Computed values

With r2SCAN meta-GGA, we obtain for an O vacancy with 2 Al substituting for 2 neighboring Hf near the a-HfO₂/a-In₂O₃ interface (a-HfO₂ side of interface 1, d = 2.0 Å) (remark: one site in one model; a metastable level in HSE06; the defect moves or rebonds away from this site; includes a wider rearrangement of the stack; involves a charge at which the stack's own anions bond to each other; the same calculation in HSE06 missed its lab check) a (+2/+1) charge transition level above the VBM of amorphous In₂O₃ of 0.84 eV.